Simulation summary

We ran r²SCAN+rVV10 on BiBa2 [Pnma, #62] and found that its 5d-projected local density of states at the Fermi level per eV per barium atom is 0.080, its 6s-projected local density of states at the Fermi level per eV per bismuth atom is 0.001 and its 6p-projected local density of states at the Fermi level per eV per bismuth atom is 0.030. When VNb4MgO12 [P1, #1] is calculated with r²SCAN+U, the elastic tensor component C11 is 199 GPa, the elastic tensor component C12 is 65.7 GPa, the elastic tensor component C13 is 74.4 GPa, the elastic tensor component C22 is 188 GPa, the elastic tensor component C23 is 98.7 GPa and the elastic tensor component C33 is 169 GPa. We ran r2SCAN on MoThB4 [Cmmm, #65] and found that its 6d-projected local density of states at the Fermi level per eV per thorium atom is 0.28, its 5f-projected local density of states at the Fermi level per eV per thorium atom is 0.30, its 4d-projected local density of states at the Fermi level per eV per molybdenum atom is 0.91 and its 2p-projected local density of states at the Fermi level per eV per boron atom is 0.10. We ran r²SCAN+rVV10 shifted to the HSE06 gap on MgKRbCl4 [I4mm, #107] and found that its photon energy at which the direct absorption coefficient reaches 1 μm⁻¹ is 6.62 eV, its calculated absorption threshold measured from the band-gap energy is 0.26 eV, its photon energy at which the direct absorption coefficient reaches 10 μm⁻¹ is 7.27 eV, its direct absorption coefficient at 589 nm is 0.00 per μm and its ideal solar cell efficiency η (thickness L = 0.5 μm, direct absorption) is 0.0 %. We ran r2SCAN on Pt8ZnAl2 [C2/m] and found that its mean Pt Bader volume is 18.0 Å^3, its mean Zn Bader volume is 10.4 Å^3 and its mean Al Bader volume is 4.6 Å^3. We ran r²SCAN+U on DyNiSO7H3 [Pnma, #62] and found that its first-neighbor distance r(H–O) is 0.97 Å, its first-neighbor distance r(S–O) is 1.47 Å, its first-neighbor distance r(Ni–O) is 2.02 Å and its first-neighbor distance r(Dy–O) is 2.27 Å. We ran r²SCAN+rVV10 shifted to the HSE06 gap on TbLa2Cs3Se6 [C2/m, #12] (remark: 4f levels left out) and found that its photon energy at which the direct absorption coefficient reaches 1 μm⁻¹ is 3.20 eV, its calculated absorption threshold measured from the band-gap energy is 0.41 eV, its photon energy at which the direct absorption coefficient reaches 10 μm⁻¹ is 3.34 eV, its direct absorption coefficient at 589 nm is 0.00 per μm and its ideal solar cell efficiency η (thickness L = 0.5 μm, direct absorption) is 2.5 %. We ran r2SCAN on CoPd2Pt5 [Fmmm] and found that its volume is 14.8 Å^3/atom.